{"formula": "hexagonal La2B3Cl", "sg": "P-6m2, No. 187", "case": "r2SCAN structure", "xc": "LAK", "average Fermi velocity [×10⁵ m/s]": 2.49}
{"formula": "Si3N4 on the polar faces of GaN", "case": "Si atom (bonded to 3 N at 1.73 to 2.10 Å and 1 Ga at 2.52 Å; 2.5 Å from the defect's centre; 1.7 Å into the amorphous Si3N4 from the interface at the Ga face (0001) of GaN) at a Ga dangling bond (backed by three N) (charge -1; 0.5 Å into the GaN from the interface at the Ga face (0001) of GaN) in a stack", "xc": "HSE06 ΔSCF", "remark": "atoms' shifts narrowly missed their lab check; one small model of the interface; the defect has rebonded away from its first site; the frozen core made Si's shifts 12% too large in test molecules", "Si 2p binding energy shift with respect to the same atom without the defect [eV]": -1.47}